Q: What does r²SCAN give for ScTiAu6 (Pmm2)?
A: The Ti spin moment magnitude (with SOC) is 0.45 μ_B and the total spin moment M_spin with spin–orbit coupling (SOC) is 0.54 μB per formula unit.

Task: estimate the r2SCAN+rVV10 result for Na3NpSb2Se6 (C2/m).
Answer: Np spin moment magnitude (with SOC) 3.58 μ_B